Simulation summary

Compound	Symmetry	System	Method	Remark	Result
PtCu2	Cmcm	-	HSE03	-	D(E) averaged from about 0.2 eV below to about 0.2 eV above E_F 0.245 states/eV per atom
PtTe	Cmcm	-	DFT-PBEsol	-	D(E) averaged from about 0.2 eV below to about 0.2 eV above E_F 0.427 states/eV per atom; average band velocity magnitude at E_F 7.798 10⁵ m/s; unscreened plasma energy averaged over polarisation directions 6.172 eV; direction-averaged ρλ 12.00 10⁻¹⁶ Ω m²
Ti3AlC	Pm-3m	-	HSE03	-	D(E) averaged from about 0.2 eV below to about 0.2 eV above E_F 0.473 states/eV per atom
TiNbMoPt	F-43m	-	BEEF-vdW	-	D(E) averaged from about 0.2 eV below to about 0.2 eV above E_F 1.042 states/eV per atom; average band velocity magnitude at E_F 3.086 10⁵ m/s
Hf4AuGeC2	P-6m2	-	DFT-HSE06	doubtful: the average over energy may be far from the value at the Fermi level itself, and can even change the other way	D(E) averaged from about 0.2 eV below to about 0.2 eV above E_F 0.380 states/eV per atom
HfNb3P4	Pm-3m	-	DFT-HSE06	doubtful	D(E) averaged from about 0.2 eV below to about 0.2 eV above E_F 0.519 states/eV per atom
AgSc2Au	Fm-3m	-	DFT-HSE06	-	D(E) averaged from about 0.2 eV below to about 0.2 eV above E_F 0.518 states/eV per atom; average band velocity magnitude at E_F 6.333 10⁵ m/s
BaCa3Pd	Pm-3m	-	WC	doubtful	D(E) averaged from about 0.2 eV below to about 0.2 eV above E_F 0.729 states/eV per atom
SrSbAs	P3m1	-	DFT-r2SCAN	-	D(E) averaged from about 0.2 eV below to about 0.2 eV above E_F 0.198 states/eV per atom; unscreened plasma energy averaged over polarisation directions 2.829 eV; basal-plane Drude plasma energy ħω_p 3.397 eV; direction-averaged ρλ 52.85 10⁻¹⁶ Ω m²; ρλ figure of merit for basal-plane transport 37.48 10⁻¹⁶ Ω m²
LaGa2AlSb4	C2/m	-	DFT-HSE06	-	D(E) averaged from about 0.2 eV below to about 0.2 eV above E_F 0.337 states/eV per atom
Co4HfNbSi4	Cmmm	under uniaxial strain of +0.8% in the [100] direction	DFT-PBEsol	-	D(E) averaged from about 0.2 eV below to about 0.2 eV above E_F 0.486 states/eV per atom; energy relative to the unstrained structure 0.878 meV per atom; stress along the uniaxial loading direction (positive for tension) 2.620 GPa
Pt3Ga	Pm-3m	in the unit cell of Pt3Pb	DFT (LDA)	-	D(E) averaged from about 0.2 eV below to about 0.2 eV above E_F 0.816 states/eV per atom; average band velocity magnitude at E_F 3.026 10⁵ m/s